With PET-OMat-S (machine-learned potential), we obtain for a neutral cesium interstitial (Cs_i) in Cs3H2F [P-3m1] (24-atom cell, chemical potentials of the pure elements) an E_f of 2.29 eV.

With HSE03, we obtain for MgScIr4Ga2 [P4/mmm] a density of states within about 0.4 eV of the Fermi energy of 0.153 states/eV per atom, an arithmetic mean of the Voigt and Reuss shear moduli of 112.9 GPa, an E_Hill of 287.6 GPa, an elastic constant C11 of 370.3 GPa, an elastic constant C12 of 117.2 GPa and an elastic constant C13 of 147.5 GPa.

With PET-OMat-S (machine-learned potential), we obtain for CaY4Rh5 [P4/mmm] a formation enthalpy of -0.75 eV/atom.

With DFT (r2SCAN), we obtain for the (001) face of Ta2TiO6 [P42/mnm] (film thickness 8.9 Å) an ionisation energy of 4.36 eV.

Calculations on tellurium-site arsenic (As_Te) in Hg4S2SeTe [I-42m] (1 out of 4) with DFT (r2SCAN) yield a lattice parameter a of 6.102 Å, a lattice constant c of 12.38 Å, an average of the 4 shortest interatomic distances from the doping site of 2.561 Å and a volumetric strain based on volume per atom of -1.562 %.

Calculations on MnVSn2Se8 [P-1] with rev-vdW-DF2 (remark: not the ground state; doubtful: it includes the strain energy of another functional's geometry) yield a formation enthalpy of -0.40 eV/atom.

With DFT-PBEsol, we obtain for LaPd2Sn2 [C2/m] a mean atomic volume of 22.5 Å3/atom.

With DFT (r2SCAN), we obtain for aluminum-site beryllium (Be_Al) (next to 5 As and 1 P) in GaAl6P3As4 [C2/m] (1 out of 18) (remark: doubtful: it includes the strain energy of another functional's geometry) an energy of substitution of 1.20 eV.

Calculations on a neutral S vacancy (site 1 of 7) in HfZr3S7Se [P3m1] (36-atom cell, from the pure elements) with rev-vdW-DF2 yield an E_f of 3.58 eV.

With hybrid DFT (HSE06), we obtain for the (100) face of Y2Cu2O5 [C2/m] (film thickness 5.7 Å) a theoretical electronic band gap of 0.00 eV.

Calculations on the (110) face of MnRuNiAl [F-43m] (film thickness 8.2 Å) with DFT (LDA) yield a net magnetization of 0.91 μB per atom.

With hybrid DFT (HSE06), we obtain for the (110) face of Ir3CoSi2 [Pmc21] (film thickness 6.9 Å) (remark: doubtful: it includes the strain energy of another functional's geometry) a surface energy σ of 2.42 J m⁻².

Calculations on the (11-20) face of NiAgCu2 [R-3m] (film thickness 5.2 Å) with DFT-PBEsol yield a net magnetization of 0.10 μB per atom.

With LDA (VWN), we obtain for the (101) face of TiZn [P4/mmm] (film thickness 9.0 Å) a density of states within about 0.2 eV of the Fermi energy of 1.360 states/eV per atom.

Calculations on a neutral bismuth interstitial (Bi_i) in Ir2BiO6 [P-31m] (27-atom cell, chemical potentials of the pure elements) with PET-OMat-S (machine-learned potential) (remark: not the ground state) yield an E_f of 2.16 eV.

With hybrid DFT (HSE06), we obtain for neutral selenium on the platinum site (Se_Pt) (site 2 of 3) in VPt3Se8 [P2/m] (24-site supercell) a M_tot per cell of 3.676 Bohr magnetons and a max. atomic spin moment m_s of 1.892 Bohr magnetons.